DFT results

| crystal | symmetry | system | method | remark | mean outward shift of the defect site's first shell of neighbours [Å] | largest shift of a host atom [Å] |
|---|---|---|---|---|---|---|
| anatase-type ZrO2 | I41/amd | neutral Zr vacancy, 30-atom cell | DFT (PBE) | - | 0.218 | 0.249 |
| GeBi4Te7 | P-3m1 | neutral Te vacancy (site 4 of 4), 36-atom cell | rVV10 | - | -0.200 | 0.206 |
| Ga4P3As | R-3m | neutral Ga-on-P antisite, 32-atom cell | DFT (PBE) | - | 0.102 | 0.113 |
| L12 AuCu₃ | - | neutral gold antisite on the copper site (Au(Cu)), 32-atom supercell | DFT (PBEsol) | - | 0.053 | 0.077 |
| Si₂GeSn | P3m1 | neutral tin antisite on the germanium site (Sn(Ge)), 36-atom supercell | DFT (PBEsol) | - | 0.135 | 0.141 |
| wurtzite magnesium telluride | - | neutral tellurium-site vacancy (V(Te)), 36-atom supercell | DFT (PBE) | - | -0.358 | 0.565 |
| SiSn | P1 | neutral tin-site vacancy (V(Sn)) (site 4 of 4), 32-atom supercell | DFT-LDA | - | -0.625 | 2.227 |
| IrPt | R-3m | neutral iridium-site vacancy (V(Ir)), 32-atom supercell | DFT-LDA | - | -0.024 | 0.074 |
| YMgBiSb | P4/nmm | neutral magnesium-site vacancy (V(Mg)), 32-atom supercell | DFT (PBE) | - | -0.095 | 0.178 |
| Sn₂GeSiO₈ | Pm | neutral tin antisite on the germanium site (Sn(Ge)), 48-atom supercell | DFT (PBEsol) | - | 0.117 | 0.129 |
| ScInN₂ | R-3m | neutral indium-site vacancy (V(In)), 28-atom supercell | DFT (PBE) | - | 0.135 | 0.135 |
| Sb4SSe3Te2 | P1 | neutral Se vacancy (site 3 of 3), 30-atom cell | rev-vdW-DF2 | - | -0.144 | 0.480 |
| C54 titanium disilicide | - | neutral titanium-site vacancy (V(Ti)), 36-atom supercell | DFT (PBEsol) | - | -0.041 | 0.129 |
| LaYTa₂O₈ | P2 | neutral tantalum-site vacancy (V(Ta)) (site 1 of 2), 24-atom supercell | DFT (PBE) | - | 0.207 | 0.402 |
| rock-salt ScAs | Fm-3m | neutral Sc vacancy, 32-atom cell | DFT (PBEsol) | - | -0.021 | 0.026 |
| Sc₃InAl₂N₆ | P3m1 | neutral scandium-site vacancy (V(Sc)) (site 3 of 3), 48-atom supercell | DFT (PBEsol) | - | 0.118 | 0.123 |
| MgPbI₄ | P-3m1 | neutral lead-site vacancy (V(Pb)), 24-atom supercell | PBE+D3(BJ) | - | -0.201 | 0.210 |
| Ge₃Si₅ | Cm | neutral germanium antisite on the silicon site (Ge(Si)) (site 2 of 5), 32-atom supercell | DFT (PBEsol) | - | 0.040 | 0.040 |
| Ti₂PdZn | P4/mmm | neutral palladium antisite on the zinc site (Pd(Zn)), biaxially strained by +2% in the (001) plane, cell of 32 atoms | DFT (PBEsol) | - | 0.010 | 0.012 |
| GaAl₅N₆ | Cm | neutral nitrogen-site vacancy (V(N)) (site 3 of 6), 36-atom supercell | DFT (PBE) | - | -0.018 | 0.061 |
| Ge3Si | P-6m2 | neutral Si vacancy, 32-atom cell | DFT (r2SCAN) | - | -0.063 | 0.295 |
| Sc3Al2N5 | R-3m | neutral Sc vacancy (site 2 of 2), 40-atom cell | DFT (PBE) | - | 0.096 | 0.107 |
| Hf₂TiVO₈ | Pm | neutral oxygen-site vacancy (v(O)) (site 6 of 8), 24-atom supercell | DFT (PBEsol) | - | -0.093 | 0.188 |
| inverse perovskite lithium strontium hydride | Pm-3m | neutral hydrogen-site vacancy (V(H)), 40-atom supercell | DFT (PBEsol) | - | 0.012 | 0.036 |
| VRe₂TaO₈ | Cmmm | neutral vanadium antisite on the rhenium site, 24-atom supercell | DFT (PBE) | doubtful | -0.010 | 0.058 |
| SrTiO₂Se | P4mm | neutral titanium antisite on the strontium site (Ti(Sr)), 30-atom supercell | DFT (PBEsol) | - | -0.160 | 0.189 |
| HfNbC2 | R-3m | neutral C vacancy, 28-atom cell | DFT (r2SCAN) | - | 0.091 | 0.117 |
| elemental phosphorus | Cmce | neutral vacancy (V(P)), 48-atom supercell | PBE+D3(BJ) | - | -0.447 | 0.762 |
| GaAlNP | P3m1 | neutral phosphorus-site vacancy (V(P)) (next to 1 Al and 3 Ga), -1% biaxial epitaxial strain on (0001) (ordered-phase indexing), 32-atom simulation cell | DFT-LDA | - | -0.108 | 0.490 |
| α-ThSi2-type LaSi2 | I41/amd | neutral La vacancy, 30-atom cell | DFT (r2SCAN) | - | -0.030 | 0.063 |
| AlInN₂ | R-3m | neutral indium antisite on the aluminum site (In(Al)), 28-atom supercell | DFT (PBEsol) | - | 0.123 | 0.123 |
| Hf2GeSiO8 | I-4 | neutral Hf vacancy (site 1 of 2), 24-atom cell | DFT (PBE) | - | 0.202 | 0.462 |